Computed values

Q: What does DFT-PBEsol give for the (110) face of Co4Ir5 in I4/mmm, No. 139 (film thickness 11.0 Å) (remark: not the ground state)?
A: The workfunction is 5.29 eV.

Q: What does r2SCAN+D3(BJ) give for a neutral Se vacancy defect (site 1 of 3) in Mo2S5Se3Ti2 in P3m1, No. 156 (supercell size: 36 atoms)?
A: The average displacement of first-nearest-neighbor atoms away from the defect site is 0.009 Å and the largest displacement magnitude among host-lattice atoms is 0.086 Å.

Task: estimate the SCAN+rVV10 result for a film with its surfaces parallel to the (110) planes of MgTiZn2 (roughly 9 angstroms thick).
Answer: workfunction 4.53 eV

Q: What does optB88-vdW give for the (11-20) face of LaLi2NaP2 in P-3m1, No. 164 (film thickness 8.6 Å)?
A: The electron affinity is 2.52 eV.

Q: What does DFT-HSE06 give for the (001) surface of ZrTiN in C2/m (19.7 Å film)?
A: The mean density of states in a window of roughly ±0.2 eV centred on EF is 0.554 states/eV per atom.

Task: estimate the DFT-PBEsol result for Ag5AuGe2 in Amm2, No. 38.
Answer: mean Au–neighbor distance (12 nearest neighbors) 2.878 Å

Q: What does DFT (LDA) give for the (001) face of Au6In2Pd in C2/m, No. 12 (film thickness 8.0 Å)?
A: The mean density of states in a window of roughly ±0.2 eV centred on EF is 0.363 states/eV per atom.

Task: estimate the DFT-r2SCAN result for a neutral Ba vacancy defect (site 1 of 2) in AlBa3O9Sn2 in P-3m1, No. 164 (30-atom host supercell, chemical potentials taken from the elemental phases).
Answer: defect formation enthalpy ΔHf 10.33 eV

Task: estimate the rMS-RPBEl result for Ge incorporated on the Si sublattice in CaPtRuSi2 in I-4m2, No. 119 (1/10 substitution) (remark: doubtful: it includes the strain energy of another functional's geometry).
Answer: substitutional energy 0.35 eV

Task: estimate the DFT (LDA) result for a neutral Te antisite on the Pb site (next to 2 S and 4 Te) in Pb2STe in P-1, No. 2 (32-atom host supercell, chemical potentials taken from the elemental phases) (remark: doubtful: it includes the strain energy of another functional's geometry).
Answer: defect formation enthalpy ΔHf 1.20 eV

Q: What does v2-sregTM give for the (110) face of Sc3Se2Te2 in C2/m, No. 12 (film thickness 11.1 Å)?
A: The workfunction is 4.22 eV.

Q: What does DFT-PBEsol give for a neutral Al antisite on the Ti site in Al2HfTi in P4/mmm, No. 123 (supercell size: 32 atoms)?
A: The mean density of states in a window of roughly ±0.4 eV centred on EF is 0.747 states/eV per atom.

Task: estimate the PET-MAD-S 1.6 (machine-learned potential) result for Au substituting for Cu in FrCuF3 in I4/mcm (1 in 6).
Answer: substitutional energy 1.61 eV

Task: estimate the DFT-HSE06 result for the (100) face of strontium trisulfide in Aea2, No. 41 (film thickness 6.7 Å).
Answer: ionization energy 5.31 eV

Task: estimate the DFT-HSE06 result for Ge2O3 in R-3.
Answer: theoretical minimum vertical band gap 4.586 eV and harmonic mean of the directional hole effective masses 0.640 m_e

Q: What does DFT-r2SCAN give for CdMg2O5Zn2 in Imm2, No. 44?
A: The ΔH_mix relative to Mg2Zn3O5 (Imm2) and Mg2Cd3O5 (Imm2) is 5.762 meV per atom.